At the ωB97M-V//r²SCAN+rVV10 level, the reaction O-Co(iPr-amd)* + N2H4 → O-Co(NHNH2)* + HiPr-amd (co-reactant's ligand exchange; following O-H* + Co(iPr-amd)2 → O-Co(iPr-amd)* + HiPr-amd; the grafted Co is bonded to one O and one OH of the surface; iPr-amd = N,N'-diisopropylacetamidinato) on α-cristobalite SiO2(101) with 4.9 single silanols per nm² (1.63 nm² cell) (remark: not checked against measurements; the reference surface isn't in its lowest form; the reference surface relaxed to a lower form) shows an adsorption energy prior to reaction, negative for binding of -1.30 eV, a net reaction energy including product desorption, from separated reactants to separated products of 0.81 eV, an E(separated products, best site found) − E(separated reactants) of 0.61 eV, a reaction energy excluding product desorption (separated reactants to adsorbed products) of -1.03 eV and a desorption energy E_des (gaseous product) of 1.83 eV.

According to RPBE//r²SCAN+rVV10, the reaction Si3H8(g) → Si2H5* + SiH3* (dissociative adsorption) at two neighbouring top atoms (bare Si and bare Si) on otherwise H-passivated Si(111) surface (in-plane supercell area 1.15 nm²) (remark: not checked against measurements) has an adsorption energy prior to reaction, negative for binding of 0.16 eV and an overall reaction energy, from the separated reactants to the product of -1.93 eV.

At the rev-vdW-DF2//r²SCAN+rVV10 level, the reaction N-Ta(NtBu)(NEt2)2* + N2H4 → N-Ta(NtBu)(NEt2)(NHNH2)* + HNEt2 (co-reactant's ligand exchange; following N-H* + Ta(NtBu)(NEt2)3 → N-Ta(NtBu)(NEt2)2* + HNEt2; the grafted Ta is bonded to one NH of the surface) on β-phase Si3N4(0001) at coverages of 6.0 NH2 nm⁻² and 6.0 NH nm⁻² (A_cell = 1.50 nm²) (remark: not checked against measurements) shows an adsorption energy prior to reaction (negative values indicate binding) of -0.48 eV, a reaction energy after byproduct desorption, relative to the separated reactants of -0.31 eV and an energy change on going from infinitely separated reactants to surface-bound products, before any desorb of 0.03 eV.

At the r²SCAN+rVV10 level, the etch step Br2(g) → Br (on a further Br) + Br (on the site's neighbour Br and a further Br), with none of the surface's bonds parted (the first reaction of Br2 near the Ge-Ge back bond of (*Ge)3GeBr) on Ge(111):Br (1 Br per top Ge) (A_cell = 1.25 nm²) (remark: not checked against measurements) shows a pre-reaction adsorption energy (negative = favorable) of -0.23 eV and an energy of the product state with respect to the non-interacting reactants of 1.57 eV.

According to r²SCAN+rVV10, the reaction GeH4(g) → GeH3* + H* (dissociative adsorption) at the two atoms of one dimer (bare Si and bare Si) on 2×1-reconstructed 3C-SiC(001) surface, otherwise fully H-terminated (in-plane supercell area 1.52 nm²) (remark: not checked against measurements) has an adsorption energy prior to reaction, negative for binding of -0.53 eV and an overall reaction energy, from the separated reactants to the product of -3.22 eV.

At the HSE06-D3(BJ)//r²SCAN+rVV10 level, the reaction O-H* + Mn(iPr-amd)2 → O-Mn(iPr-amd)* + HiPr-amd (first ligand exchange; iPr-amd = N,N'-diisopropylacetamidinato) on OH-terminated α-Al2O3(0001) with a bridging-OH coverage of 15.3 per nm² (in-plane supercell area 1.37 nm²) (remark: not checked against measurements; a bond of the adsorbed molecule has already changed) shows an adsorption energy prior to reaction, negative for binding of -1.63 eV.